1. bare Cu(111) vs. amorphous Si3N4 (4.3 nm⁻² NH2, 4.3 nm⁻² NH), initial uptake of HfCl4 after the inhibitor pivalic acid (100 Pa; a full layer wherever it stays), precursor pressure at the surface 10 Pa: transition-state theory on r2SCAN+rVV10 (no better than guessing on published processes) (remark: this method missed its lab check on sticking probabilities; first steps on ideal surfaces, not a film's selectivity; one patch of a glass that a learned potential made; the limits are for a further step that takes 1 s or no time; the slab has a lower form; this approach missed its lab check on selectivity; uptake on Cu(111) is rough; uptake on Si3N4 may be too low) lower limit of log10 r_uptake(Cu(111)) − log10 r_uptake(Si3N4) at 150 °C 30.6, lower limit of log10 r_uptake(Cu(111)) − log10 r_uptake(Si3N4) at 250 °C 24.9, lower limit of log10 r_uptake(Cu(111)) − log10 r_uptake(Si3N4) at 350 °C 21.2, upper bound of log_10(r_Cu(111)/r_Si3N4), r = uptake rate, at 150 °C 36.2, upper bound of log_10(r_Cu(111)/r_Si3N4), r = uptake rate, at 250 °C 29.8, upper bound of log_10(r_Cu(111)/r_Si3N4), r = uptake rate, at 350 °C 25.5